Calculations on the conversion of [CoCl2(H2O)4] to [CoCl2(OH)(H2O)2]⁻ in water by H⁺ dissociation coupled with H2O elimination with PBE0-D3(BJ)/SMD//B3LYP-D4 with no outer waters and a literature proton hydration energy (remark: the same calculation in ωB97M-V/SMD missed its lab check; the method's mean absolute error on like measurements is 4.1 log units) yield a pKa at 25 °C of 10.5. With DLPNO-CCSD(T)/CBS//B3LYP-D4 plus ωB97M-V/SMD solvation with no outer waters and a literature proton hydration energy, we obtain for the reaction [SeO3(OH)]⁻(aq) ⇌ [SeO4]²⁻(aq) + H⁺(aq) (remark: the same calculation in ωB97M-V/SMD missed its lab check; the method's mean absolute error on like measurements is 4.4 log units) a pKa at 25 °C of 6.4. Calculations on the reaction [Ni(C6H5O7)(H2O)3]⁻(aq) ⇌ [Ni(C6H5O7)(OH)(H2O)2]²⁻(aq) + H⁺(aq) (ligand, in any protonation state: citrate) with LC-ωPBE-D3(BJ)/SMD//B3LYP-D4 with no outer waters and a literature proton hydration energy (remark: the same calculation in ωB97M-V/SMD missed its lab check; the method's mean absolute error on like measurements is 4.1 log units) yield a pKa at 25 °C of 16.0. With PBE0-D3(BJ)/SMD//B3LYP-D4 with no outer waters and a literature proton hydration energy, we obtain for the solution equilibrium C6H9N3O2 ⇄ C6H8N3O2⁻ + H⁺ (solvent: water) (ligand, in any protonation state: L-histidinate) (remark: the same calculation in ωB97M-V/SMD missed its lab check; the method's mean absolute error on like measurements is 3.8 log units) a pKa at 25 °C of 13.2. Calculations on the aqueous equilibrium [Bi(C3H4N2)(H2O)7]³⁺ ⇌ [Bi(C3H4N2)(OH)(H2O)5]²⁺ + H2O + H⁺ (ligand, in any protonation state: imidazole) with ωB97M-V/SMD//B3LYP-D4 with no outer waters and a literature proton hydration energy (remark: this method missed its lab check; the method's mean absolute error on like measurements is 4.1 log units) yield a pKa at 25 °C of -1.8 and a standard Gibbs energy of reaction at 25 °C of -10.4 kJ/mol. Calculations on the aqueous acid–base equilibrium C4H8NO4⁺ ⇌ H⁺ + C4H7NO4 (ligand, in any protonation state: iminodiacetate) with PBE0-D3(BJ)/SMD//B3LYP-D4 with no outer waters and a literature proton hydration energy (remark: the same calculation in ωB97M-V/SMD missed its lab check; the method's mean absolute error on like measurements is 3.8 log units) yield a pKa at 25 °C of 1.8. With LC-ωPBE-D3(BJ)/SMD//B3LYP-D4 with no outer waters and a literature proton hydration energy, we obtain for the aqueous equilibrium [Al(C4H5O6)(H2O)4]²⁺ ⇌ [Al(C4H4O6)(H2O)4]⁺ + H⁺ (ligand, in any protonation state: L-tartrate) (remark: the same calculation in ωB97M-V/SMD missed its lab check; the method's mean absolute error on like measurements is 4.1 log units) a pKa at 25 °C of -3.5. Calculations on the solution-phase equilibrium [Co(C2H4NO2)(H2O)4]⁺ ⇄ [Co(C2H4NO2)(OH)(H2O)3] + H⁺ (solvent: water) (ligand, in any protonation state: glycinate) with ωB97M-V/C-PCM//B3LYP-D4 with no outer waters and a literature proton hydration energy (remark: the same calculation in ωB97M-V/SMD missed its lab check) yield a pKa at 25 °C of 10.5. With LC-ωPBE-D3(BJ)/SMD//B3LYP-D4 with no outer waters and a literature proton hydration energy, we obtain for the acid dissociation [NbO(C6H5O2)(OH)2(H2O)] ⇌ [NbO(C6H4O2)(OH)2(H2O)]⁻ + H⁺ in water (ligand, in any protonation state: catecholate) (remark: the same calculation in ωB97M-V/SMD missed its lab check; the method's mean absolute error on like measurements is 4.1 log units) a pKa at 25 °C of 2.1. With ωB97M-V/SMD//B3LYP-D4 with no outer waters and a literature proton hydration energy, we obtain for the acid dissociation [MoO2(C2O4)(H2O)2] ⇌ [MoO2(C2O4)(OH)(H2O)]⁻ + H⁺ in water (ligand, in any protonation state: oxalate) (remark: this method missed its lab check; the method's mean absolute error on like measurements is 4.1 log units) a pKa at 25 °C of -8.4 and a standard Gibbs energy of reaction at 25 °C of -47.9 kJ/mol. With DLPNO-CCSD(T)/CBS//B3LYP-D4 plus ωB97M-V/SMD solvation with no outer waters and a literature proton hydration energy, we obtain for the aqueous equilibrium [PbF(H2O)3]⁺ ⇌ [PbF(OH)(H2O)2] + H⁺ (remark: the same calculation in ωB97M-V/SMD missed its lab check; the method's mean absolute error on like measurements is 4.4 log units) a pKa at 25 °C of 9.2. Calculations on H⁺ release from aqueous [Ge(OH)3(H2O)2]⁺ with elimination of H2O to form dissolved [Ge(OH)4] with ωB97M-V/SMD//B3LYP-D4 with no outer waters and a literature proton hydration energy (remark: this method missed its lab check; the method's mean absolute error on like measurements is 4.1 log units) yield a pKa at 25 °C of -10.9 and a standard Gibbs energy of reaction at 25 °C of -62.4 kJ/mol.